DFT results

Compound, Symmetry, System, Theory, Remark, Result
RuCu, No. 166, -, PBEsol, -, density of states within about 0.2 eV of the Fermi level 1.119 states/eV per atom; mean Fermi velocity 4.001 10⁵ m/s
Sc2AlN3, No. 71, (001) plane strained biaxially by +0.5%, PBE, doubtful, mean electron effective mass 0.31 electron masses
GaAlNSb, No. 156, -, LDA, -, density of states within about 0.2 eV of the Fermi level 0.259 states/eV per atom
InBiPBr, -, "2D sheet, both in-plane lattice constants changed by +2%", LDA, without LO-TO splitting, highest zone-center phonon frequency 253 cm⁻¹
Ti2MoGeSi5, Cm, -, PBE, -, volume 14.4 Å³ per atom
Cd2SnMgO4, No. 99, external pressure of 7.5 GPa, r2SCAN, -, volume 13.0 Å³ per atom
SmFeSn, No. 62, -, PBE, -, volume 22.2 Å³ per atom
WSi3C4, P3m1, -, PET-MAD-S 1.6 (machine-learned potential), without LO-TO splitting, highest zone-center phonon frequency 854 cm⁻¹